Q: What does DFT-HSE06 give for copper incorporated on the mercury sublattice (site 4 of 4) in Hg7STe6 in I-4m2, No. 119 (1 in 14)?
A: The computed gap between filled and empty levels is 0.000 eV.

Task: estimate the DFT-r2SCAN result for SrHfP2(11-20) in R3m, No. 160 (7.6 Å film).
Answer: mean distance to the nearest neighbour 2.619 Å, distance between the film's outermost nuclei 6.247 Å and shortest distance between two atoms 2.450 Å

Task: estimate the DFT-PBEsol result for MgLaPd2Zn(100) in I-4m2, No. 119 (8.0 Å film).
Answer: work function 3.5 eV

Task: estimate the DFT-r2SCAN result for a neutral Si vacancy (next to 2 Ge and 2 Sn) in Sn2SiGe3 in P1 (24-atom cell, from the pure elements) (remark: doubtful).
Answer: formation energy 1.7 eV